zincblende BeTe
functional: HSEsol
theoretical band gap: 2.53 eV
measured: band gap = 2.8 eV (zinc blende, 300 K, indirect, optical reflection)

SmBiW2O9 in Pnma, on the r2SCAN structure
functional: r2SCAN0
remark: 4f levels left out
theoretical band gap: 5.40 eV

GaCl3 in C2/m
functional: revPBE+D3
theoretical band gap: 4.09 eV

tetragonal HgF in No. 139
functional: DFT (PBEsol)
theoretical band gap: 1.68 eV